Task: estimate the B3LYP-D4/C-PCM result for the second intermediate in the aqueous cleavage of the Si-N bond of Si(NH2)2(OH)-NHSiH3 (a cluster model of silicon nitride) by HF with acetic acid (3 further explicit waters, etchant at 1 mol/L, its parts already together, associative path; at this point: adduct).
Answer: silicon–nitrogen separation along the bond to the leaving group 1.717 Å, Si–F bond distance (new bond) 1.650 Å and bond angle between the newly attached and departing groups 121 degrees

Task: estimate the B3LYP-D4/C-PCM result for the second intermediate in the aqueous cleavage of the Si-N bond of Si(OH)2-NH in the ring Si(OH)2NH(SiH2NH)3 (a cluster model of silicon nitride) by water (3 further explicit waters, in pure water, associative path; at this point: adduct).
Answer: silicon–nitrogen separation along the bond to the leaving group 2.041 Å